At the GGA-PBEsol level, a PtPdGeSi(1 0 0) slab (space group Pmn2$_1$) (7.1 Å film) shows a density of states within about 0.2 eV of the Fermi level of 0.392 states/eV per atom. At the GGA-PBEsol level, a TaNb$_3$N$_4$(1 0 0) slab (space group Imm2) (4.4 Å film) shows a density of states within about 0.2 eV of the Fermi level of 0.719 states/eV per atom.